Simulation summary

r2SCAN gives Ir2Rh2Cu (Cm) (at 20 GPa) a theoretical band gap Eg of 0.0 eV.